parascandolaite (MgKF3), F-site S / r2SCAN with HSE06 band edges (remark: further charges may be stable) / charge-state transition level (0/-) referenced to the VBM 5.33 eV / charge-state transition level (0/-) under the CBM 4.28 eV
ordered Mg0.5Hg0.5S (space group P3m1), vacancy on the S sublattice, site 1a at 0 0 0.63, in the growth that favours it most / r2SCAN with HSE06 band edges / E_f(q = +2, EF = E_VBM) -0.84 eV / E_f(q = +1, EF = E_VBM) 0.61 eV / E_f(q = 0, EF = E_VBM) 0.85 eV / E_f(q = -1, EF = E_VBM) 3.11 eV / E_f(q = -2, EF = E_VBM) 4.92 eV
Cu2O (space group Pn-3m), Na on Cu's site next to a vacancy of Cu / DFT-HSE06 (remark: shallow levels aren't counted) / only stable charge state -1 e
Rb2SiAs2 (space group Ibam), (010) surface, ending in Rb over As / r2SCAN+rVV10 / surface energy per unit area 0.25 J/m²
InAgGeTe4 (space group I-4), Ge-site Sb / r2SCAN+rVV10 with HSE06 band edges (remark: further charges may be stable) / number of unpaired spins in charge state +1 0.00 / number of unpaired spins in charge state 0 1
ordered ZnTe0.5Se0.5 (space group Cm), Se on the Zn site, site 2a at 0.24 0 0.75 / r2SCAN+rVV10 with HSE06 band edges / PL FWHM (300 K, hole capture, initial charge -1) 0.50 eV
Bi2ZnBa2 (space group Ibam), Bi on the Zn site / r2SCAN+rVV10 with HSE06 band edges / charge-state transition level (+/-) referenced to the VBM 0.23 eV / charge-state transition level (+/-) under the CBM 0.32 eV
InTaP2O12S (space group Cc), In on the Ta site / r2SCAN with HSE06 band edges (remark: further charges may be stable) / zero-phonon transition energy for electron capture by the q = -1 defect 2.75 eV / relaxation energy E_rel (electron capture, initial charge -1) 1.36 eV / mean energy of the phonons coupled to electron capture by a center of charge -1 79 meV / lower limit on the Huang–Rhys factor for electron capture by a center of charge -1 17.2 / classical CC-diagram barrier to nonradiative electron trapping by a defect of charge -1 0.36 eV / vertical emission energy for radiative electron capture by the -1 state 1.39 eV